Q: What does CCSD(T)//ωB97X-D3(BJ) give for gaseous RhH3 (name: rhodium trihydride) (remark: not checked against measurements)?
A: The vertical ionization energy is 9.44 eV, the adiabatic ionization energy (the cation is rearranged) is 8.60 eV, the vertical electron affinity is 0.18 eV, the adiabatic electron affinity is 0.40 eV and the anion vertical detachment energy is 2.80 eV.

Task: estimate the transition-state theory on r2SCAN+rVV10 result for a single Rh adatom on bare TiC(100) (remark: this method missed its lab check on barriers).
Answer: rate per path of hopping in the easiest direction (25 °C) 4.7e+07 s⁻¹, rate per path of hopping in the easiest direction (100 °C) 4.6e+08 s⁻¹, rate per path of hopping in the easiest direction (250 °C) 6.3e+09 s⁻¹ and rate per path of hopping in the easiest direction (400 °C) 2.7e+10 s⁻¹

Q: What does r2SCAN+rVV10 give for the reaction Hf(NMe2)4 → C8H23HfN4* + H* (by C-H scission; Hf(NMe2)4 = tetrakis(dimethylamido)hafnium) at a full inhibitor layer of C6H6 (bound by C6H6 → C6H6*; 2.5 per nm²), less one molecule per cell, on bare Ru(0001) slab (1.57 nm² cell) (remark: an unconfirmed saddle; the inhibitors move aside, over an unknown barrier)?
A: The reacting C-H distance at the transition state is 1.59 Å, the reacting H-Ru distance at the transition state is 2.16 Å and the reacting C-Ru distance at the transition state is 2.44 Å.

Q: What does DD-r2SCAN give for C_N in β-silicon nitride (space group P6₃/m, #176) (on the N site with 3 Si neighbours at a mean 1.74 Å, net spin 1 μB at charge 0 and 0 μB at charge -1, in a metastable form at charge 0) (remark: from an extrapolated curve; such barriers missed their lab check, and real ones can be far lower)?
A: The classical capture barrier from the configuration-coordinate curves (hole capture at charge -1) is 1.13 eV.